Simulation summary

Formula  Space group  Method  Remark  Top optical phonon [cm-1]
Pt2GaSb  Pmn21  PET-OMat-S (machine-learned potential)  without LO-TO splitting  211